{"formula": "SnSi3", "sg": "P3m1", "case": "(11-20) surface, 8.0 Å film, hydrogen-capped", "xc": "DFT-PBEsol", "electron affinity [eV]": 3.29}
{"formula": "BiSb3Te6", "case": "two-dimensional structure", "xc": "PBE+D3", "electron affinity [eV]": 4.28}
{"formula": "WS2", "case": "two-dimensional structure", "xc": "DFT-r2SCAN", "electron affinity [eV]": 4.03}
{"formula": "Cd5S3Se2", "sg": "#160", "case": "(11-20) slab, film 4.2 angstroms in thickness", "xc": "SCAN", "electron affinity [eV]": 3.73}
{"formula": "RbCsO2", "sg": "#44", "case": "(100) slab, film 10.5 angstroms in thickness", "xc": "DFT-PBEsol", "electron affinity [eV]": 1.07}
{"formula": "fluorite CdF2", "sg": "Fm-3m", "case": "(110) surface, 5.8 Å film", "xc": "DFT-PBEsol", "electron affinity [eV]": 4.63, "experiment": "CdF2 (fluorite, Fm-3m): electron affinity 4 eV (single crystal, photoemission yield)"}
{"formula": "2H-GaP", "case": "(10-10) slab, film 13.3 angstroms in thickness", "xc": "DFT (LDA)", "electron affinity [eV]": 4.08, "experiment": "GaP (F-43m): electron affinity 4 eV (300 K)"}
{"formula": "wurtzite CdTe", "sg": "#186", "case": "(10-10) slab, film 15.9 angstroms in thickness", "xc": "HSE06@PBE", "electron affinity [eV]": 3.80, "experiment": "CdTe (cubic, F-43m): electron affinity 4.28 eV"}
{"formula": "AlInScN3", "sg": "#156", "case": "(11-20) slab, film 7.9 angstroms in thickness", "xc": "DFT-PBE", "electron affinity [eV]": 3.75}
{"formula": "beta-NaFeO2-type GaLiS2", "case": "(110) slab, film 10.1 angstroms in thickness", "xc": "HSE06@PBE", "electron affinity [eV]": 3.00}
{"formula": "Zn4CdSe5", "sg": "#160", "case": "(11-20) slab, film 4.0 angstroms in thickness", "xc": "DFT-PBEsol", "electron affinity [eV]": 3.54}
{"formula": "ZnCdS2", "sg": "#160", "case": "(11-20) slab, film 7.9 angstroms in thickness", "xc": "HSE06@PBE", "electron affinity [eV]": 3.73}